Computed values

At the r²SCAN level, FeMnPd2 in I4/mmm (remark: not the ground state) shows a cell volume per atom of 14.5 A^3/atom.